Formula, Symmetry, Case, Functional, Workfunction [eV]
tetragonal VNi2Ga(100) surface, I4/mmm, t_film = 5.9 Å, HSEsol, 4.63
orthorhombic V5Ir(100) surface, Cmmm, t_film = 8.5 Å, DFT (LDA), 4.60
cubic CoNiZnGe(110) surface, F-43m, t_film = 6.0 Å, DFT-PBEsol, 4.89
cubic CaMgGa2(110) surface, Fm-3m, t_film = 9.8 Å, SG4, 3.23
tetragonal Zr2PdH2(100) surface, I4/mmm, t_film = 9.5 Å, HSE12s+SOC, 3.70
monoclinic RhPtPd4(001) surface, C2/m, t_film = 8.4 Å, DFT-PBEsol, 5.36
tetragonal Ti2NbZn3(110) surface, P4/mmm, t_film = 6.0 Å, HISS+SOC, 3.90
Mg3La2Pd2, -, "(100) slab, ca. 14 Å thick, in the ordered crystal's own setting, outermost La sites occupied by Ce", DFT-PBEsol, 3.10
tetragonal ScNi4As2(001) surface, P42/mnm, t_film = 3.7 Å, DFT-PBEsol, 4.67
ZrCo2P2, -, "(100) slab, ca. 7 Å thick, in the ordered crystal's own setting, outermost Co sites occupied by Cu", hybrid DFT (HSE06), 4.57
Co3PtNi2, -, "(001) slab, thickness ≈ 10 Å, Ru substituted for the outermost Co", DFT-PBEsol, 5.00
cubic TiTaMoRh(110) surface, F-43m, t_film = 8.8 Å, hybrid DFT (HSE06), 4.57
tetragonal CaScTaIr2(100) surface, I-4m2, t_film = 4.3 Å, DFT-PBEsol, 3.44
MnFeGe, Pmmn, "(010) surface, 9.4 Å film", DFT (r2SCAN), 4.49
La3Zn2Al, -, "(110) slab, ~13 Å thick", optB88-vdW, 2.52
D011 nickel trialuminide(001) surface, -, t_film = 12.0 Å, BEEF-vdW, 4.37
CoCuInBi, Pmc21, "(110) surface, 6.4 Å film", PBEsol+SOC, 4.04
trigonal Fe2Co2PtNi(11-20) surface, P-3m1, t_film = 8.1 Å, DFT (LDA), 5.07
tetragonal AuCu(110) surface, I41/amd, t_film = 12.0 Å, hybrid DFT (HSE06), 4.60
tetragonal Y2ScAu2(101) surface, P4/mbm, t_film = 11.8 Å, N12, 2.93
orthorhombic V4Ni2P3(010) surface, Amm2, t_film = 20.9 Å, HISS, 4.16
Ti3Se4, C2/m, "(010) surface, 3.5 Å film", DFT-PBEsol, 4.56
tetragonal ScZrTi2P2(100) surface, I4mm, t_film = 7.3 Å, DFT (LDA), 3.77
rhombohedral Pt3Au2(0001) surface, R-3m, t_film = 11.6 Å, DFT-PBEsol, 6.04